a-HfO2 (6.7 OH/nm²), reaction [C7H8N]* + HfCl4 → Cl* + [C7H8N]HfCl3 at a full inhibitor layer of p-toluidine (bound by toluidine + OH* → C7H8N* + H2O; 4.2 per nm²), slab cell with a surface area of 1.19 nm² by rev-vdW-DF2//r²SCAN+rVV10 (remark: not checked against measurements; one patch of a glass that a learned potential made) -> energy change of reaction from isolated reactants to adsorbed products -0.05 eV, ΔE_rxn (separated reactants → separated products) 0.54 eV